Simulation summary

At the rev-vdW-DF2 level, Sn substituting for Te in 1T-HfTe2 [P-3m1] (1 in 18) shows an electronic density of states near the Fermi level (within about 0.4 eV) of 0.375 states/eV per atom.

According to DD-r²SCANH, a Zn-for-Ti substitution in monoclinic TiS3 [P21/m] (1 in 8) has a computed largest gap near E_F of 0.620 eV and a computed energy gap between occupied and unoccupied states of 0.282 eV. Experimentally, undoped TiS3 (P21/m) has a band gap of 1.3 eV.

According to r2SCAN, a F-for-O substitution in orthorhombic Eu2OI2 [Ibam] (1 in 6) has a ΔE_sub of 0.35 eV.

According to r²SCAN+rVV10, an Al-for-N substitution in cubic CuBC4N4 [P-43m] (1 in 16) has a ΔE_sub of 4.56 eV.

According to PBEsol, In4GaTe5 [Immm] has a ΔE_f of -0.27 eV/atom.

At the r2SCAN level, neutral Pd on the Y site in orthorhombic YPdGa2 [Cmcm] (32-atom cell) shows an electronic density of states near the Fermi level (within about 0.4 eV) of 0.418 states/eV per atom.

According to r2SCAN, a Li-for-Ag substitution (10-fold site) in monoclinic Ag3Te2 [P2] (1 in 18) has a ΔE_sub of -1.36 eV.

According to PBEsol, a neutral Sr monovacancy (site 1 of 2) in tetragonal Sr5Cu2O8 [I4/mmm] (45-atom cell, from the pure elements) has a formation energy E_f of 6.21 eV.

At the PBEsol level, hexagonal Ta5MoN6 [P-6] shows an electronic density of states near the Fermi level (within about 0.4 eV) of 0.307 states/eV per atom.

At the PBEsol+DMFT level, neutral interstitial Ca in tetragonal Ca2CoPt3Si4 [P-4m2] (30-atom cell) shows a highest long-lived on-site d-electron moment in the paramagnetic (PM) phase of 0.256 μB and a largest instantaneous d-electron local moment of 1.387 μB.

At the HSE06 level, a (110) film of Ta2W (about 9 Å thick ({611} on the underlying cubic axes), with Mn for the outermost W) shows a vacuum work function of 3.86 eV.

According to PET-MAD-S 1.6+D3(BJ) (machine-learned potential), orthorhombic Sr2CdPAs [Cmc21] has a K_0 of 46 GPa.